Calculated properties

* Ta3CN2 (space group R32), Mo substituting for Ta, 1 in 12: DFT-PBEsol energy of substitution 0.51 eV
* AlAuNi2Sb2 (space group #160), Sn substituting for Sb (Sn_Sb) (4-fold site), 1 in 8: DFT (r2SCAN) (remark: doubtful: it includes the strain energy of another functional's geometry) energy of substitution 0.00 eV
* WMo7N8 (space group Pmm2), Ta substituting for Mo (site 3 of 5), 1 in 14: PET-MAD-S 1.6 (machine-learned potential) energy of substitution -1.32 eV
* silver selenide (Ag2Se) (space group #19), P substituting for Se (P_Se), 1 in 8: SCAN (remark: doubtful: it includes the strain energy of another functional's geometry) energy of substitution 1.12 eV
* calcite-type GaBO3 (space group R-3c), Si substituting for B, 1 in 8: DFT-PBEsol energy of substitution 2.59 eV
* ordered Sn0.2Si0.8C (space group #156), Sb substituting for Si (Sb_Si) (site 1 of 4), 1 in 16: PET-MAD-S 1.6 (machine-learned potential) energy of substitution 3.17 eV
* Ga2In6PAs7 (space group #6), Se substituting for As (Se_As) (site 2 of 7), 1 in 14: PET-OMat-S (machine-learned potential) energy of substitution -0.49 eV
* CuAu-type BiLi, Pb substituting for Bi (Pb_Bi), 1 in 16: DFT-PBEsol energy of substitution 0.20 eV